{"compound": "rock salt HfN(001)", "space_group": "Fm-3m, No. 225", "system": "slab thickness = 11.3 Å", "method": "PW91", "density of states within about 0.2 eV of the Fermi energy [states/eV per atom]": 0.326}
{"compound": "PdSe2", "space_group": "Pa-3", "system": "(001) surface, 12.5 Å film", "method": "RPBE", "density of states within about 0.2 eV of the Fermi energy [states/eV per atom]": 0.452}
{"compound": "InPd2Lu2", "system": "(100) thin film, thickness: approx. 8 Å, indexing: ordered cell, substitution: La for outermost Lu", "method": "LDA", "remark": "doubtful", "density of states within about 0.2 eV of the Fermi energy [states/eV per atom]": 0.714}
{"compound": "GaPt", "system": "(110) thin film, ca. 10 Å thick", "method": "GGA-PBEsol", "density of states within about 0.2 eV of the Fermi energy [states/eV per atom]": 0.369}
{"compound": "GaTaTe4", "space_group": "P2/m", "system": "sheet, 2 layers", "method": "r²SCAN", "density of states within about 0.2 eV of the Fermi energy [states/eV per atom]": 0.377}
{"compound": "BaCu", "space_group": "P63/mmc", "method": "GGA-PBE", "density of states within about 0.2 eV of the Fermi energy [states/eV per atom]": 0.653}
{"compound": "ordered Zr0.5Ti0.5N", "space_group": "P4/mmm, No. 123", "method": "rVV10", "density of states within about 0.2 eV of the Fermi energy [states/eV per atom]": 0.443, "average vF [10⁵ m/s]": 6.861}
{"compound": "orthorhombic PdSi(010)", "system": "slab thickness = 3.5 Å", "method": "GGA-PBEsol", "density of states within about 0.2 eV of the Fermi energy [states/eV per atom]": 0.496}
{"compound": "B2 YIr", "space_group": "Pm-3m", "system": "(110) surface, 9.6 Å film", "method": "r²SCAN", "remark": "doubtful", "density of states within about 0.2 eV of the Fermi energy [states/eV per atom]": 0.475}
{"compound": "SnAlY2Ge2", "system": "(100) thin film, thickness: approx. 10 Å, indexing: ordered cell, substitution: La for outermost Y", "method": "LDA", "remark": "doubtful", "density of states within about 0.2 eV of the Fermi energy [states/eV per atom]": 0.527}
{"compound": "RhGe", "space_group": "Pnma", "system": "(001) surface, 6.5 Å film", "method": "GGA-PBE", "density of states within about 0.2 eV of the Fermi energy [states/eV per atom]": 0.355}
{"compound": "Zr", "system": "(111) film, about 10 Å thick, with Ta for the outermost Zr", "method": "RPBE", "density of states within about 0.2 eV of the Fermi energy [states/eV per atom]": 1.837}
{"compound": "NiRuGe2", "space_group": "P2_1, No. 4", "method": "r²SCAN", "remark": "doubtful", "density of states within about 0.2 eV of the Fermi energy [states/eV per atom]": 0.170}
{"compound": "WVSi4(110)", "space_group": "C2/m, No. 12", "system": "slab thickness = 5.9 Å", "method": "GGA-PBEsol", "density of states within about 0.2 eV of the Fermi energy [states/eV per atom]": 0.645}
{"compound": "In2SbBi", "space_group": "P2_1/m, No. 11", "method": "LDA", "remark": "doubtful", "density of states within about 0.2 eV of the Fermi energy [states/eV per atom]": 0.268}
{"compound": "Sn3Hg(0001)", "space_group": "P6_3/mmc, No. 194", "system": "slab thickness = 5.5 Å", "method": "r²SCAN", "remark": "doubtful", "density of states within about 0.2 eV of the Fermi energy [states/eV per atom]": 0.497}